First-principles data

Formula; Symmetry; System; Functional; Density of states within about 0.4 eV of the Fermi level [states/eV per atom]
PtHgIn; P3m1; P3m1 order with 67% unlike pairs; LAK; 0.359
zirconium niobium nitride (ZrNbN2); Imma, No. 74; -; DFT (PBE); 0.398